crystal	space group	case	functional	remark	result
Mo	Im-3m	periodically ordered alloy containing 1 Al_Mo per 16 Mo lattice sites, neutral Mo15Al cell of symmetry Pm-3m, in tension along [100], other stresses relaxed	PBEsol	not checked against measurements; earlier instabilities weren't tested	ideal tensile strength (first peak of the true stress) 26.0 GPa; engineering tensile strain at the peak stress 12.5 %; change in the ideal tensile strength from the pure host's -13.8 %
amorphous In-Ga-O with In:Ga = 2:1	-	O atom (bonded to 3 In; 2.92 Å from the defect) at interstitial H (charge +1; as a hydroxyl; nearest metals Ga at 2.5 Å, In at 2.7 Å, In at 2.8 Å, Ga at 3.1 Å and In at 3.1 Å)	r2SCAN	such values missed their lab check; a learned potential made the glass; includes a lasting rearrangement of the glass	quadrupole coupling C_Q of ¹⁷O 5.34 MHz; field-gradient asymmetry η 0.34
dissociation of adsorbed W(cyclo[CCHCHCHCHCH]) into W* and cyclo[CCHCHCHCHCH]* on W(110)	-	-	harmonic transition-state theory on optB88-vdW//rev-vdW-DF2	the same calculation in rev-vdW-DF2 missed its lab check on barriers; an adsorbate's ring lies on the surface, and has nearly left its metal	log10 of the forward rate constant in s⁻¹ (200 °C) 5.2; log10 of the forward rate constant in s⁻¹ (300 °C) 6.6; log10 of the forward rate constant in s⁻¹ (400 °C) 7.6
Si(100)-2×1 slab with the dangling bond of every dimer atom saturated by one H	-	reaction Si-H* + Ta(NMe2)5 → Si-NMe2* + TaH(NMe2)4 (ligand's swap with surface hydrogen), 1.18 nm² cell	HSE06-D3(BJ)//r2SCAN+rVV10	its k-points omit Γ, so the gap may be too wide	lowest unoccupied level of the slab (after the step, with any gaseous product gone, relative to vacuum) -3.12 eV
reactant complex of the gas-phase abstraction Ru(CH2CHCHCH2)(PhEt) + NH2 → Ru(cyclo[C(CH2CH2)CHCHCHCHCH])(CH2CHCHCH2) + NH3	-	doublet; PhEt: ethylbenzene	ωB97M-V//ωB97X-D3(BJ)	not checked against measurements	enthalpy at 298 K relative to the separated reactants -18.4 kJ/mol
wurtzite ZnO with Li on 8.33% of the cation sites and Y on 8.33% of the cation sites	-	stress-free, one quasi-random Zn40Li4Y4O48 cell, uniform polarization reversal through the layered hexagonal structure	r2SCAN+rVV10	this method missed its lab check; real films switch at far lower fields	intrinsic coercive field from the path's steepest slope (forward) 10.1 MV/cm; intrinsic coercive field from the path's steepest slope (backward) 11.0 MV/cm
amorphous In-Ga-Zn oxide (In:Ga:Zn = 10:1:1)	-	O atom (bonded to 3 In and 1 Zn at 1.94 to 2.38 Å), defect-free, quenched sample 5	LAK on r2SCAN geometries	such values missed their lab check; a learned potential made the glass	quadrupole coupling C_Q of ¹⁷O -1.70 MHz
beta-Ga2O3	C2/m	Be on Ga's site next to C on O's site, charge 0, spin 1/2, on the Ga site with 4 O at a mean 1.84 Å and the O site with 3 Ga at a mean 1.87 Å, about C1 symmetry, nucleus: O with 1 Be at 1.67 Å and 3 Ga at 2.00 to 2.09 Å, 2.8 Å from the atom with the most spin	HSE06	this charge is never the stable one	isotropic ¹⁷O hyperfine coupling a -13.3 MHz; axial ¹⁷O hyperfine coupling b (A∥ = a + 2b) -4.36 MHz; quadrupole coupling eQVzz/h of ¹⁷O -0.76 MHz; field-gradient asymmetry η 0.51; net spin on the atom (in its Voronoi cell) 0.025 electrons; net s spin on the atom (in its PAW sphere) 0.002 electrons
reaction Pt(MeCp)(CH3)3* → Pt(MeCp)(CH3)2* + CH3* on Pt(111)	-	-	harmonic transition-state theory on rev-vdW-DF2	this method missed its lab check on barriers; only an estimate, as no saddle converged	log10 of the forward rate constant in s⁻¹ (200 °C) 5.7; log10 of the forward rate constant in s⁻¹ (300 °C) 6.8; log10 of the forward rate constant in s⁻¹ (400 °C) 7.6; log10 of the reaction probability per collision from the gas (300 °C) -0.1
Ca-Nb co-doped m-HfO2 (P21/c), 6.25 cat% Ca and 12.5 cat% Nb	-	stress-free, one quasi-random Hf26Nb4Ca2O64 cell	r2SCAN	not checked against measurements	shortest edge of the pseudocubic cell 5.116 Å; middle edge of the pseudocubic cell 5.187 Å; longest edge of the pseudocubic cell 5.287 Å
fluorinated rutile SnO2(110), with 9.3 F per nm²	-	reaction Sn(Me2amd)3* + F* → Sn vacancy + SnF(Me2amd)3(g) (Me2amd = N,N'-dimethylacetamidinate) at a top Sn atom (originally bonded to 5 O and 1 F), 1.29 nm² cell	RPBE//r2SCAN+rVV10	not checked against measurements; a state may be metastable; crowded by its periodic images; sensitive to the slab's thickness	desorption energy of the etch product -1.09 eV
adsorbed CFO on Rh(100)	-	-	optB88-vdW//rev-vdW-DF2	the same calculation in rev-vdW-DF2 missed its lab check	formation energy (against H2O(g), CH4(g), HF(g) and H2(g)) 1.18 eV
ferroelectric orthorhombic (Pca2_1) Hf0.5Zr0.5O2(111) sandwiched between short-circuited Rh(111) electrodes	-	6 cation planes thick, ordered alloy, fcc Rh strained to fit the film, abrupt single-domain model, polarization counted from cubic fluorite, with 1/2 O removed and 1/2 F added for each outermost cation at its top interface, at the top electrode	LDA on r2SCAN+rVV10 geometries	the same calculation in r2SCAN+rVV10 missed its lab check; includes any change in the interface's bonding	change in the electron barrier on polarization switching (pointing away from the electrode minus toward it) -0.21 eV
4H-SiC	P63mc	Be on Si's site next to Mg on Si's site, in its lowest form at each charge	r2SCAN	the spin is unsure; its two charges lie on unlike sites or axes; not checked against measurements	transition level above valence band (-1/-2) 0.86 eV; pressure coefficient of the transition level's height above the valence band (-1/-2) 3 meV/GPa; pressure coefficient of the transition level's depth below the conduction band (-1/-2) -1 meV/GPa
tetragonal (P42/nmc) Hf0.5Zr0.5O2 with Sc on 6.25% of the cation sites and P on 6.25% of the cation sites	-	stress-free, one quasi-random Hf14Zr14Sc2P2O64 cell	HSE06	the same calculation in r2SCAN+rVV10 missed its lab check; the tetragonal cell is distorted, and is tetragonal only on average; the cell is held, and may deform if free; linear only in small fields	mean static permittivity (at fixed strain) 28.1; lowest principal static permittivity (at fixed strain) 21.5; middle principal static permittivity (at fixed strain) 29.4; highest principal static permittivity (at fixed strain) 33.5
RhSi	Pnma	Pt at the Rh position, rich limits set by the pure elements or spontaneous vacancies, ignoring other compounds	optB86b-vdW on r2SCAN geometries	not checked against measurements	solution energy (Rh-rich, Pt from bulk Pt) 0.16 eV; solution energy (Si-rich, Pt from bulk Pt) -1.41 eV
amorphous In-Zn-O with In:Zn = 1:1	-	In atom (bonded to 5 O; 2.76 Å from the defect) at interstitial H (charge +1; as a hydroxyl; nearest metals Zn at 2.3 Å, Zn at 2.3 Å, Zn at 2.6 Å, In at 2.6 Å and In at 2.8 Å)	LAK on r2SCAN geometries	such values missed their lab check, which had only other elements; a learned potential made the glass	quadrupole coupling C_Q of ¹¹⁵In -153 MHz
Ta2AlC	P63/mmc	Bi migration by the vacancy mechanism, on Al's site, paired with a vacancy of Al	r2SCAN	this method missed its lab check; may not be converged with the cell's size	activation energy of diffusion at a fixed vacancy concentration 0.07 eV
TiN(111)–Hf0.5Zr0.5O2–TiN(111) sandwich structure with Hf0.5Zr0.5O2 in the orthorhombic phase	-	N atom (bonded to 6 Ti at 2.13 to 2.17 Å; 3.0 Å from the defect's centre; 3.5 Å into the electrode from the electrode's outer plane that the polarization points towards) at O on N's site (3.5 Å into the electrode from the electrode's outer plane that the polarization points towards) in a stack	r2SCAN ΔSCF	atoms' shifts narrowly missed their lab check; one small model of the interface; the stack's own moments are left out	core-level N 1s binding-energy shift (relative to the same atom without the defect) 0.05 eV
HfO2/SiO2 gate stack on Si(110)	-	O atom (bonded to 3 Hf at 1.97 to 2.66 Å; 2.8 Å from the defect's centre; 2.5 Å into the amorphous HfO2 from the SiO2/HfO2 interface nearest the channel's upper face) at an O vacancy (charge 0; 2.9 Å into the amorphous HfO2 from the SiO2/HfO2 interface nearest the channel's upper face) in a stack	PBEsol ΔSCF on HSE06 geometries	atoms' shifts narrowly missed their lab check; one small model of the interface; includes this model's interface dipole; not converged with the cell's size	core-level O 1s binding-energy shift (relative to the mean line inside the amorphous SiO2 on the channel's upper face without the defect) -2.07 eV; initial-state part of the O 1s shift (relative to the mean line inside the amorphous SiO2 on the channel's upper face without the defect) -0.61 eV
HfO2	Pca21	complex of Zr at the Hf position and Y at the Hf position, charge +1, spin 1, about C1 symmetry, nucleus: O with 3 Hf at 2.06 to 2.30 Å and 1 O at 2.31 Å, 2.81 Å from the atom with the most spin	HSE06	the electron may be partly the host's own	net p spin on the atom (in its PAW sphere) 0.305 electrons
MgO	Fm-3m	B on Mg's site, net spin 1 μB at charge 0 and 0 μB at charge -1	r2SCAN	one vibration describes it poorly; from an extrapolated curve; such barriers missed their lab check, and real ones can be far lower	Marcus capture barrier (electron capture at charge 0) 0.41 eV; Marcus capture barrier (hole capture at charge -1) 1.28 eV
α-quartz SiO2(0001) with 9.7 geminal silanols per nm², after adding 2.8 HF per nm²	-	one impact of a neutral 25 eV Ar atom, incident along the normal, on a line that passes 1.49 Å from H 2.4 Å above the top and 1.65 Å from O 1.6 Å above the top, slab at 0 K, depths below the host's highest atom, negative above it	r2SCAN molecular dynamics	one trajectory, not a mean	distance from the projectile to its nearest atom (at 1.2 fs) 2.97 Å; distance from the projectile to its nearest atom (at 7.1 fs) 2.43 Å; distance from the projectile to its nearest atom (at 13 fs) 1.96 Å; distance from the projectile to its nearest atom (at 18.9 fs) 1.76 Å; distance from the projectile to its nearest atom (at 25 fs) 1.78 Å; distance from the projectile to its nearest atom (at 31.5 fs) 1.88 Å
amorphous HfO2 on amorphous InGaZnO4	-	O atom (bonded to 3 Hf at 2.10 to 2.19 Å; 2.4 Å from the defect's centre; 2.0 Å into the amorphous HfO2 from the interface) at an O vacancy (charge +2; 3.3 Å into the amorphous HfO2 from the interface) in a stack	HSE06 ΔSCF	atoms' shifts narrowly missed their lab check; one small model of the interface	core-level O 1s binding-energy shift (relative to the mean line inside the amorphous HfO2 without the defect) 0.68 eV